{"compound": "CrSi2-type tantalum digermanide", "system": "+0.5% uniaxial strain along [0001]", "method": "r²SCAN", "average DOS within approximately ±0.2 eV of the Fermi level [states/eV per atom]": 0.346, "strain-induced change in total energy [meV atom⁻¹]": 0.474, "tension-positive uniaxial stress [GPa]": 1.990}
{"compound": "Zr5C2As3", "space_group": "R-3m", "method": "WC", "average DOS within approximately ±0.2 eV of the Fermi level [states/eV per atom]": 0.334}
{"compound": "GeSc2Se2Te2", "space_group": "C2", "system": "C2 order", "method": "GGA-PBEsol", "remark": "doubtful: the gap is so narrow that the bands may be inverted", "conduction-band effective mass [mₑ]": 0.48}
{"compound": "MgCdZnTe3", "space_group": "P3m1", "method": "GGA-PBEsol", "conduction-band effective mass [mₑ]": 0.09}
{"compound": "HfSSe", "space_group": "P63mc", "method": "GGA-PBE", "remark": "doubtful: it includes the strain energy of another functional's geometry", "ΔH_f [eV atom⁻¹]": -1.44}
{"compound": "4H-silicon carbide", "space_group": "P63mc", "system": "started as P63mc (form 1)", "method": "GFN1-xTB (tight binding)", "calculated lowest direct bandgap [eV]": 3.118, "experimental value": "SiC (cubic, F-43m): smallest direct gap 6.0 eV (300 K)"}
{"compound": "TaMoGe2Si2", "space_group": "Cm", "method": "PET-OMAD-S (machine-learned potential)", "lowest Γ-point phonon frequency excluding acoustic modes (imaginary reported as negative) [1/cm]": 146.1}
{"compound": "GaAl2As3", "space_group": "P3m1", "system": "+1.6% uniaxial strain along [1-100]", "method": "GGA-PBEsol", "V/N [Å³ per atom]": 23.0}